First-principles data

## the reaction MoF2* → MoF* + F* on Mo(110)
r2SCAN+rVV10//rev-vdW-DF2 results
remark: this method puts whole depositions too far uphill
reaction energy with each species adsorbed separately: 0.25 eV

## surface reaction CH₃CH₂C(O)CHCCHC* + O* ⟶ CH₃CHC(O)CHCCHC* + OH* on the Ru(0001) slab
optB88-vdW//rev-vdW-DF2 results
remark: not checked against measurements
reaction energy with each species adsorbed separately: 0.54 eV

## amorphous SiO₂ surface with an OH density of 4.1 nm⁻², reaction O-H* + CoCp2 → O-Co(C5H5)* + CpH (CoCp2 = bis(cyclopentadienyl)cobalt), 1.45 nm² supercell
r2SCAN+rVV10 results
remark: not checked against measurements; its electronic state is in doubt; one patch of a glass that a learned potential made; other bonds change too; the slab has a lower form
E(separated products) − E(separated reactants): 0.54 eV
energy cost of desorbing the volatile by-product: 1.19 eV

## Si(001)-(2×1) with no spectator adsorbates around the reaction site, reaction SiHCl* → SiCl* + H* (decomposition of an adsorbed fragment; the group's H moves to a surface Si atom that is bonded to its site) bridging neighbouring atoms of two dimers in one row (Si and Si), 2.36 nm² surface cell
r2SCAN+rVV10 results
remark: not checked against measurements
ΔE to the best-site product found: -0.41 eV

## the reaction Ir(C2H4)2(acac)* + O* → Ir(CH3C(O)CC(CH3)O)(C2H4)2* + OH* on Ir(211), acac: acetylacetonate
rev-vdW-DF2 results
remark: this method puts whole depositions too far uphill
reaction energy with each species adsorbed separately: -1.37 eV